Simulation summary

With PBE, we obtain for the (10-10) facet of δ-SnAu (11.5 Å film) an E_vac − EF of 4.2 eV.

With PBE, we obtain for the (010) facet of Ti2HfN3 [Immm, No. 71] (6.5 Å film) an E_vac − EF of 2.7 eV.

Calculations on the (111) facet of wolfram (4.6 Å film) with PBE yield an E_vac − EF of 4.0 eV. In experiments on the (111) surface of W (Im-3m), the work function is 4.45 eV (bcc, single crystal, (111) face, contact potential difference).

With AM05, we obtain for the (010) facet of PdTiSi2 [Pmc21, No. 26] (14.3 Å film) an E_vac − EF of 4.5 eV.

Calculations on the (11-20) facet of lanthanum monoiodide [P63/mmc, No. 194] (9.9 Å film) with r²SCAN+rVV10 yield an E_vac − EF of 2.3 eV.

With rev-vdW-DF2, we obtain for a 2D form of iron dichloride [R-3m, No. 166] (4 layers) an E_vac − EF of 5.7 eV.

With LDA, we obtain for the (11-20) facet of Al2Mg [P-3m1, No. 164] (5.9 Å film) an E_vac − EF of 4.0 eV.

Calculations on the (001) facet of MoNb2Si6 [C222, No. 21] (6.5 Å film) with PBEsol yield an E_vac − EF of 4.0 eV.

Calculations on the (110) surface of LaBi2 [Cmce] (6.9 Å film) with vdW-DF-cx yield an E_vac − EF of 3.4 eV.

With PBEsol, we obtain for the (110) surface of NiRu [P4/mmm] (9.0 Å film) an E_vac − EF of 5.0 eV.

Calculations on the (11-20) facet of Co3Ge2 [P-6m2, No. 187] (7.8 Å film) with PBE yield an E_vac − EF of 4.8 eV.

Calculations on the (11-20) facet of Ni2AsBi [P-6m2, No. 187] (3.8 Å film) with PBE+rVV10L yield an E_vac − EF of 4.1 eV.

Calculations on the (0001) facet of TaGeSi [P3212, No. 153] (13.4 Å film) with LDA yield an E_vac − EF of 4.6 eV.

With LDA, we obtain for a sheet of HfPtSe2Te2 [Pm] (2 layers) (remark: doubtful) an E_vac − EF of 5.3 eV.

Calculations on the (11-20) surface of Ag2CuAl [P3m1] (7.1 Å film) with PBEsol yield an E_vac − EF of 4.4 eV.

With PBEsol, we obtain for the (100) facet of nickel monosilicide [Pmmn, No. 59] (13.3 Å film) an E_vac − EF of 4.8 eV. Experimentally, NiSi (Pnma) has a work function of 4.82 eV.

Calculations on Ge substituting for Ga (next to 1 Ga, 1 S and 2 Te) in a sheet of Ga4Te2SeS (25% Ge) with LDA yield an E_vac − EF of 4.0 eV.

With r2SCAN, we obtain for neutral antisite Te on the Sb sublattice (site 1 of 3) in a sheet of InSb3Te6 (20-atom cell) (remark: doubtful) an E_vac − EF of 4.4 eV.

With LDA, we obtain for a 2D form of SbGaSe2Te [R3m, No. 160] (2 layers) (remark: doubtful) an E_vac − EF of 4.5 eV.

Calculations on Cl replacing Te (site 2 of 6) in a sheet of BiSb3Te6 (1 in 12) with r2SCAN (remark: doubtful) yield an E_vac − EF of 4.5 eV.

Calculations on the (10-10) facet of Zr2HfN3 [P-3m1, No. 164] (8.3 Å film) with r²SCAN+rVV10 yield an E_vac − EF of 3.8 eV.

Calculations on the (11-20) facet of Al2GaSrSi [P-3m1, No. 164] (6.3 Å film) with r2SCAN yield an E_vac − EF of 3.5 eV.

Calculations on a sheet of Nb2STeSe2 with PBEsol yield an E_vac − EF of 5.4 eV.

Calculations on the (11-20) facet of calcium digermanide [P-3m1, No. 164] (18.3 Å film) with PBEsol (remark: doubtful: the k-mesh, or the interpolation on it, may be too coarse) yield an E_vac − EF of 3.9 eV.